[HSE12s] MnPdP(100) (space group P4/nmm), 5.4 Å thick film: DOS within ~0.2 eV of E_F = 0.335 states/eV per atom, spin polarisation near the Fermi level = 78.11 %, maximum local spin moment = 4.353 μ_B